DFT results

* Ru(0001) with 8.9 F/nm² on the terrace, etch step *RuF4 + *F → RuF5(g) (the Ru is an adatom, and takes F from the terrace), 1.01 nm² surface cell: RPBE//r2SCAN+rVV10 (remark: not checked against measurements) surface reaction energy before product desorption -0.33 eV
* bare Mo(110), reaction MoCp2H2 → C10H11Mo* + H* (by C-H scission; MoCp2H2 = bis(cyclopentadienyl)dihydridomolybdenum) at a full inhibitor layer of (dimethylamino)trimethylsilane (bound by SiMe3(NMe2) → SiC5H14N* + ½ H2; 2.0 per nm²), 1.54 nm² cell: optB88-vdW//r2SCAN+rVV10 (remark: not checked against measurements; the inhibitors move aside, over an unknown barrier) energy of the adsorbed products relative to the separated reactants -1.83 eV